First-principles data

crystal  symmetry  system  method  remark  result  lab value
Ni3Pd2Co2  Cm  -  DFT-PBEsol  -  density of states within about 0.2 eV of the Fermi level 1.130 states/eV per atom; spin polarisation near the Fermi level -75.73 %; shear modulus (Hill average) 94.82 GPa; Young's modulus (Hill average) 248.6 GPa; largest spin moment on one atom 1.887 μB; Poisson's ratio (Hill average) 0.311  -
MoZrHf2N2  Amm2  keeping the Hf2TiMoN2 lattice  DFT-r2SCAN  -  density of states within about 0.2 eV of the Fermi level 0.435 states/eV per atom  -
CaMn2P2  P-3m1  -  N12  -  density of states within about 0.2 eV of the Fermi level 0.813 states/eV per atom; spin polarisation near the Fermi level -12.70 %; largest spin moment on one atom 1.419 μB  -
ZrVMo2N4  P3m1  -  DFT-r2SCAN  -  density of states within about 0.2 eV of the Fermi level 0.459 states/eV per atom  -
GaMnNb  I4mm  -  WC  -  density of states within about 0.2 eV of the Fermi level 1.138 states/eV per atom; mean Fermi velocity 1.916 10⁵ m/s; largest spin moment on one atom 0.001 μB  -
Au4CuBi4  I-42m  -  HSEsol  -  density of states within about 0.2 eV of the Fermi level 0.400 states/eV per atom  -
PdPtCoSi3  P4mm  at 20 GPa  rev-vdW-DF2  -  density of states within about 0.2 eV of the Fermi level 0.481 states/eV per atom  -
TiMoReSe6  Cm  -3.6% biaxial strain in the (010) plane, other dimensions held  vdW-DF3-opt1  -  density of states within about 0.2 eV of the Fermi level 0.269 states/eV per atom  -
Ru3V  Pm-3m  -  optB88-vdW  -  density of states within about 0.2 eV of the Fermi level 1.224 states/eV per atom; mean Fermi velocity 4.315 10⁵ m/s; shear modulus (Hill average) 132.9 GPa; Young's modulus (Hill average) 343.9 GPa; elastic constant C11 393.2 GPa; elastic constant C12 220.9 GPa  -
Ir2UGe2  I4/mmm  biaxial ε_∥ = +1%, (001) plane  DFT-PBEsol  not the ground state  density of states within about 0.2 eV of the Fermi level 1.833 states/eV per atom; spin polarisation near the Fermi level 71.51 %; largest spin moment on one atom 1.994 μB; energy relative to the unstrained cell 3.350 meV/atom; mean in-plane stress, positive in tension 2.971 GPa  -
ZnSc2GdN  P4/mmm  -  LDA+U  -  density of states within about 0.2 eV of the Fermi level 0.788 states/eV per atom; spin polarisation near the Fermi level -19.92 %; largest spin moment on one atom 6.963 μB  -
AlNiMg2  P6_3/mmc  -1.5% uniaxial deformation along [1-100]  DFT-PBEsol  -  density of states within about 0.2 eV of the Fermi level 0.335 states/eV per atom; energy relative to the unstrained cell 1.236 meV/atom; uniaxial stress, positive in tension -1.684 GPa  -
Pt2Si3  P6_3/mmc  uniaxial ε_[11-20] = +1%, ε_⊥ = 0  DFT-r2SCAN  -  density of states within about 0.2 eV of the Fermi level 0.257 states/eV per atom; energy relative to the unstrained cell 1.177 meV/atom; uniaxial stress, positive in tension 2.349 GPa  -
Ni2Fe3  R-3m  -  DFT-r2SCAN  -  density of states within about 0.2 eV of the Fermi level 0.863 states/eV per atom; spin polarisation near the Fermi level -68.66 %; largest spin moment on one atom 2.915 μB  Fe0.6Ni0.4 (alloy, Fm-3m): ordered moment 2.44 μB (polycrystal, for Fe, 298 K, disordered, neutron scattering)
C15 Ni2La  Fd-3m  -  optPBE-vdW  -  density of states within about 0.2 eV of the Fermi level 0.611 states/eV per atom; shear modulus (Hill average) 27.17 GPa; Young's modulus (Hill average) 74.64 GPa; elastic constant C11 128.5 GPa; elastic constant C12 83.37 GPa; elastic constant C44 30.77 GPa  -
IrCo2TiSi5  P3m1  -  MS-PBEl  -  density of states within about 0.2 eV of the Fermi level 0.500 states/eV per atom  -